Computed values

Ba6Ag5 [Immm] / DFT (r2SCAN) / interband ε2 (0.5 eV): 44 / interband ε2 (0.75 eV): 26 / interband ε2 (1 eV): 15 / interband ε2 (1.25 eV): 11 / interband ε2 (1.5 eV): 6.9 / interband ε2 (2 eV): 3.3
Zr3Au4Ge2 [P-62m] / DFT (r2SCAN) / interband ε2 (3 eV): 19 / interband ε2 (5 eV): 11